crystal	space group	system	method	remark	result
Tl–Tl pair (neutral atoms, isolated)	-	lowest potential curve found, separated-atom asymptote set to zero	scalar-relativistic CCSD(T)	not checked against measurements; lacks spin-orbit coupling, which matters here	interaction energy (1.2 Å apart) 178.6 eV; interaction energy (1.3 Å apart) 117.5 eV; interaction energy (1.4 Å apart) 76.63 eV; interaction energy (1.5 Å apart) 49.91 eV; interaction energy (1.6 Å apart) 32.45 eV; interaction energy (1.8 Å apart) 13.44 eV
amorphous In-Ga-Zn-O (In:Ga:Zn = 2:1:1)	-	O atom (neighbours Ga at 1.82 Å (which has 4 O), Ga at 1.87 Å (6 O), In at 2.20 Å (6 O)), sample 4, generated by quenching, no defect introduced, smeared by 1 eV, energy axis anchored to the peak position measured for ZnO	LAK with a full core hole on r2SCAN geometries	such values missed their lab check; a learned potential made the glass	onset of the O K-edge absorption (where the cross-section reaches 0.25 Mb) 532.51 eV; centroid of the O K-edge absorption (over 528 to 548 eV) 539.04 eV; peak energy of the O K-edge absorption (1st of 3 peaks) 534.6 eV; peak energy of the O K-edge absorption (2nd of 3 peaks) 538.3 eV; peak energy of the O K-edge absorption (3rd of 3 peaks) 540.7 eV
bare monoclinic ZrO2(-111)	-	C atom (in C4F4; bonded to 2 C, and to Zr of the surface) of reacted hexafluorobutadiene (split into C4F4 (on O and Zr) and 2 × F (on Zr)), coverage 0.75 per nm²	HSE06 ΔSCF on r2SCAN+rVV10 geometries	not checked against measurements; other products may be lower; less sure, as electrons probably drifted into a level that the hole pulls down	core-level C 1s binding-energy shift (relative to C bonded to 2 C and F in gaseous C4F6) -4.92 eV
IrClBr + Cl⁺ + 2e⁻ channel in the electron ionization of gas-phase IrCl2Br	-	-	CCSD(T)//ωB97X-D3(BJ)	not checked against measurements	thermochemical threshold energy at 0 K 15.38 eV
NaCl-type yttrium monosulfide	-	at the r2SCAN equilibrium geometry	PBEsol + Boltzmann transport with a constant mean free path	the same calculation in r2SCAN missed its lab check	apparent carrier density from the size of the mean Hall coefficient at 295 K 2.99 ×10²² cm⁻³; Hall mobility at 295 K per nm of mean free path 2.09 cm²/(V s)
Sn6Nb6Y	P6/mmm, No. 191	at the r2SCAN equilibrium geometry	PBEsol	-	ballistic conductance per area (across the (0001) plane) 0.123 ×10¹⁵ S/m²; ballistic conductance per area (across the (10-10) plane) 0.168 ×10¹⁵ S/m²; ballistic conductance per area (across the (11-20) plane) 0.176 ×10¹⁵ S/m²; ballistic conductance per area (across the (10-11) plane) 0.163 ×10¹⁵ S/m²
aqueous cleavage of the Si-N bond of Si(OPO(OH)2)(OH)2-NHSiH3 (a cluster model of nitride in phosphoric acid) by water (helped by H3PO4)	-	3 additional explicit water molecules, 1 M etchant, associative mechanism	ωB97M-V/SMD//B3LYP-D4	this method missed its lab check	electronic energy of the product complex relative to the separated reactants -140.5 kJ/mol
Ag3Sb	Pmmn, No. 59	r2SCAN cell and atomic positions, with b > c > a	PBEsol + Boltzmann transport with a constant mean free path	not checked against measurements	transverse orbital magnetoresistance Δρ/ρ (averaged over three axes, with field times mean free path at 100 T nm) 3.5 %; transverse orbital magnetoresistance Δρ/ρ (averaged over three axes, with field times mean free path at 1000 T nm) 84 %; longitudinal orbital magnetoresistance Δρ/ρ (averaged over three axes, with field times mean free path at 100 T nm) 1.7 %; longitudinal orbital magnetoresistance Δρ/ρ (averaged over three axes, with field times mean free path at 1000 T nm) 33 %
amorphous indium gallium oxide with an atomic In:Ga ratio of 1:1	-	In atom (bonded to 6 O; 3.68 Å from the defect) at an O vacancy (charge 0; the missing O was bonded to 2 In and 1 Ga; nearest metals Ga at 1.7 Å, In at 1.9 Å, In at 2.0 Å, Ga at 3.7 Å and In at 3.7 Å)	LAK on r2SCAN geometries	such values missed their lab check, which had only other elements; a learned potential made the glass; the structure isn't a minimum in HSE06; the sign means little, as η is near 1	quadrupole coupling C_Q of ¹¹⁵In 150 MHz
[Ni(NO2)(H2O)4]+ in water	-	octahedral, triplet, ligand bound by 2 O; ligand, in any protonation state: nitrite	B3LYP-D4/C-PCM with 12 explicit outer waters	-	mean bond length from Ni to the ligand's O 2.167 Å; mean bond length from Ni to water 2.070 Å; number of hydrogen bonds donated to the outer waters 8; number of hydrogen bonds accepted from the outer waters 5
N_O in low-density a-InGaZnO4 (5.24 g/cm³)	-	O site with Ga–O = 1.82 Å and In–O = 2.15, 2.19 Å before defect formation	DD-PBE0	a learned potential made the glass; not checked against measurements, and a related check on crystals missed; a single hole may be bound too weakly; one site in one model	effective correlation energy U 1.14 eV
LuPdSn	P-62m	r2SCAN structure	r2SCAN + Boltzmann transport with a constant relaxation time	this method missed its lab check on Hall coefficients for a constant mean free path; so anisotropic that a polycrystal's value can lie far from the mean	ordinary weak-field Hall coefficient at 295 K (negative if electron-like) (field along a) 1.84 ×10⁻¹⁰ m³/C; ordinary weak-field Hall coefficient at 295 K (negative if electron-like) (field along c) 31.7 ×10⁻¹⁰ m³/C; ordinary weak-field Hall coefficient at 295 K (negative if electron-like) (averaged over directions) 11.8 ×10⁻¹⁰ m³/C
NiAl (nickel monoaluminide)	Pm-3m, No. 221	under equibiaxial tensile strain in the (111) plane, relaxed along the normal	r²SCAN	-	volume change (at 0.8% biaxial strain) 1.2 %; volume change (at 2% biaxial strain) 3.1 %; volume change (at 4% biaxial strain) 6.4 %; volume change (at 6% biaxial strain) 9.9 %; volume change (at 8% biaxial strain) 13.5 %
wurtzite GaN doped with 16.7% Sc on the cation sites	-	(0001) film, -1% biaxial strain, Ga40Sc8N48 SQS cell, homogeneous polarization switching via the h-BN-like structure	PBEsol	the same calculation in r2SCAN+rVV10 missed its lab check; real films switch at far lower fields	intrinsic coercive field from the path's steepest slope (forward) 37.6 MV/cm; intrinsic coercive field from the path's steepest slope (backward) 37.9 MV/cm
amorphous SiO2 with 4.1 OH per nm²	-	reaction O-H* + MoCl5 → O-MoCl4* + HCl at a full inhibitor layer of butanoic acid (bound by nPrCOOH + OH* → C4H7O2* + H2O; 3.4 per nm²), 1.45 nm² cell	optB88-vdW//r2SCAN+rVV10	not checked against measurements; one patch of a glass that a learned potential made; the separated products may be too high; the slab has a lower form	reaction energy (from the separated reactants to the separated products) 1.16 eV
RuAl(110) (clean surface)	-	O atom (in C10H9Co2O4; bonded to C, and to Ru of the surface) of reacted dicobalt hexacarbonyl tert-butylacetylene (split into C10H9Co2O4 (on Al and Ru), 2 × CO (on Ru) and H (on Ru)), coverage = 1.00/nm2	PBEsol ΔSCF on r2SCAN+rVV10 geometries	not checked against measurements; other products may be lower	core-level O 1s binding-energy shift (relative to O bonded to C in gaseous CCTBA, after adding the adsorbate-free surface's work function) -3.72 eV
Si-doped t-HfO2 (P42/nmc, 6.25% Si on cation sites)	-	unstressed, disorder represented by a single Hf30Si2O64 quasirandom cell	r2SCAN+rVV10	the tetragonal cell is distorted, and is tetragonal only on average	volume per cation site 32.87 Å³
CsCl-type PdLi	-	at the r2SCAN equilibrium geometry	r2SCAN+SOC	-	product ρλ of resistivity and mean free path (constant mean free path) 10.3 ×10⁻¹⁶ Ω m²
SiCl4 on hydroxyl-covered wurtzite ZnO (10-10) with μ1-OH, bridging OH and H2O densities of 3.0, 3.0 and 3.0 nm⁻², respectively	-	non-dissociative adsorption, θ = 0.75 nm⁻²	RPA@PBEsol//r2SCAN+rVV10	not checked against measurements; partly dissociated, with a bond stretched by over 18%; at best metastable, as a reacted form is lower in r2SCAN+rVV10; a bond of the surface opens	adsorption energy (negative if bound) -0.27 eV
Hf(NH3)Cl2 on the mixed hafnium/nitrogen-terminated HfN (100) surface	-	-	RPBE//rev-vdW-DF2	the same calculation in rev-vdW-DF2 missed its lab check; the program warned about an electronic state	formation energy (against Hf(s), HCl(g), NH3(g) and H2(g)) -4.04 eV
bare Ir(111) slab	-	surface Ir atom (bonded to 9 Ir, and to S of the adsorbate; 0.1 Å above the adsorbate-free surface's top heavy atom; one of 2 alike) beside reacted SOCl2 (split into OS (on Ir) and 2 × Cl (on Ir)), coverage = 0.98/nm2	RPBE ΔSCF on r2SCAN+rVV10 geometries	other products may be lower	core-level Ir 4f7/2 binding energy (from the Fermi level, calibrated to one measured line) 60.52 eV; core-level Ir 4f7/2 binding-energy shift (relative to the substrate's own line) -0.29 eV
bare Ru(0001)	-	tetrakis(ethylmethylamido)hafnium adsorbed on a full inhibitor layer of butylphosphonic acid (bound by BuPO3H2 → PC4H10O3* + ½ H2; 5.7 per nm²), 1.57 nm² cell	r2SCAN+rVV10	not checked against measurements; the reference layer relaxed to a lower form	molecular adsorption energy (negative if bound) -0.68 eV
Ru self-diffusion along the coincidence interface of Ru(0001) with two sheets of graphene	-	matched at 13:16 surface cells, rotated by 13.9°, graphene strained by -1% and -1%	r2SCAN+rVV10	the same calculation in r2SCAN missed its lab check; an idealized interface; not relaxed in its magnetic state	activation energy including any defect formation (along [2-1-10]) 3.16 eV; activation energy including any defect formation (along [01-10]) 3.16 eV; activation energy in the easiest direction minus the bulk's -2.35 eV
first transition state in the aqueous oxidation of the Si-C bond of SiF3-CH3 (a cluster model of a low-k organosilicate) by H2O2 with F⁻	-	3 further explicit waters, etchant at 1 mol/L, its parts already together, multistep oxidation; at this point: Si-O forms and H transfer	B3LYP-D4/C-PCM	-	Si-C distance (bond to the leaving group) 1.838 Å; magnitude of the imaginary frequency 127 cm-1; Si-O distance (forming bond) 2.268 Å; angle between the forming bond and the bond to the leaving group 82 degrees